rev-vdW-DF2 gives an ordered monolayer of the sulfonic acid C10H5F17O3S (R-SO3H → RSO3* + H*, R = 1H,1H,2H,2H-perfluorodecyl, H* on a surface anion) on bare monoclinic ZrO2(001) (3.73 molecules per nm², 1 per cell) a number of gauche defects in the tails of 0 per cell, a mean number of surface anchoring bonds of 3 per molecule and an average O–Zr bond length (molecule–surface) of 2.42 Å.
rev-vdW-DF2 gives an ordered monolayer of the phosphonic acid C12H27O3P (R-PO(OH)2 → RPO3H* + ½ H2, R = dodecyl) on (111) face of bare aluminum (1-molecule cell, 3.63 molecules/nm²) a number of gauche defects in the tails of 0 per cell, a mean number of surface anchoring bonds of 2 per molecule and an average O–Al bond length (molecule–surface) of 1.94 Å.
rev-vdW-DF2 gives an ordered monolayer of the alkyne C12H5F17 (Si-H* + R-C≡CH → Si-CH=CHR*, R = 1H,1H,2H,2H-perfluorodecyl) on Si(110) with every atop Si site capped by one H atom (1-molecule cell, 2.39 molecules/nm²) a number of gauche defects in the tails of 0 per cell, a mean number of surface anchoring bonds of 1 per molecule and a length of the bond between the molecule's carbon atom and the surface silicon atom of 1.88 Å.
rev-vdW-DF2 gives an ordered monolayer of the carboxylic acid C12H25NO2 (R-COOH → RCOO* + H*, R = 11-aminoundecyl, H* on a surface anion) on bare (10-10) surface of GaN (2-molecule cell, 2.43 molecules/nm²) a number of gauche defects in the tails of 0 per cell, a mean number of surface anchoring bonds of 2 per molecule and an average O–Ga bond length (molecule–surface) of 1.99 Å.
rev-vdW-DF2 predicts that an ordered monolayer of the carboxylic acid C9H18O2 (R-COOH → RCOO* + H*, R = octyl, H* on a surface anion) on bare (100) surface of MgO (2-molecule cell, 4.55 molecules/nm²) has a number of gauche defects in the tails of 0 per cell, a mean number of surface anchoring bonds of 2 per molecule and an average O–Mg bond length (molecule–surface) of 2.04 Å.
rev-vdW-DF2 predicts that an ordered monolayer of the amine C12H27N (R-NH2 → RNH2*, R = dodecyl) on bare hexagonal La2O3(0001) (3.74 molecules per nm², 2 per cell) has a number of gauche defects in the tails of 0 per cell, a mean number of surface anchoring bonds of 1 per molecule and an average N–La bond length (molecule–surface) of 2.74 Å.
rev-vdW-DF2 predicts that an ordered monolayer of the thiol C11H24OS (R-SH → RS* + H*, R = 11-hydroxyundecyl, H* on a surface anion) on clean wurtzite ZnO(10-10) (1-molecule cell, 2.98 molecules/nm²) has a number of gauche defects in the tails of 0 per cell, a mean number of surface anchoring bonds of 2 per molecule and an average S–Zn bond length (molecule–surface) of 2.42 Å.
rev-vdW-DF2 gives an ordered monolayer of the carboxylic acid C12H22O2 (R-COOH → RCOO* + H*, R = undec-10-enyl, H* on a surface anion) on bare anatase TiO2(101) slab (2-molecule cell, 3.45 molecules/nm²) a number of gauche defects in the tails of 0 per cell, a mean number of surface anchoring bonds of 1.5 per molecule and an average O–Ti bond length (molecule–surface) of 2.04 Å.
rev-vdW-DF2 predicts that an ordered monolayer of the amine C18H39N (R-NH2 → RNH2*, R = octadecyl) on adsorbate-free β-phase Mo2N(001) (1-molecule cell, 5.54 molecules/nm²) (remark: r2SCAN+rVV10's magnetism here may be an artefact) has a number of gauche defects in the tails of 0 per cell, a mean number of surface anchoring bonds of 1 per molecule and a length of the bond between the molecule's nitrogen atom and the surface molybdenum atom of 2.30 Å.
rev-vdW-DF2 predicts that an ordered monolayer of the phosphonic acid C6H6F9O3P (R-PO(OH)2 → RPO3H* + ½ H2, R = 1H,1H,2H,2H-perfluorohexyl) on (100) face of bare copper (1-molecule cell, 2.63 molecules/nm²) has a number of gauche defects in the tails of 0 per cell, a mean number of surface anchoring bonds of 4 per molecule and an average O–Cu bond length (molecule–surface) of 2.15 Å.
rev-vdW-DF2 predicts that an ordered monolayer of the phosphonic acid C12H24F3O3P (R-PO(OH)2 → RPO3H* + H*, R = 12,12,12-trifluorododecyl, H* on a surface anion) on bare (10-10) surface of AlN (2-molecule cell, 4.32 molecules/nm²) (remark: protons moved, so the layer isn't quite the equation's product; the molecules pull a cation off the surface, and may etch it) has a number of gauche defects in the tails of 0 per cell, a mean number of surface anchoring bonds of 3 per molecule and an average O–Al bond length (molecule–surface) of 1.84 Å.
rev-vdW-DF2 predicts that an ordered monolayer of the amine C18H39N (R-NH2 → RNH2*, R = octadecyl) on (110) face of bare tantalum (1-molecule cell, 4.35 molecules/nm²) has a number of gauche defects in the tails of 0 per cell, a mean number of surface anchoring bonds of 1 per molecule and a length of the bond between the molecule's nitrogen atom and the surface tantalum atom of 2.35 Å.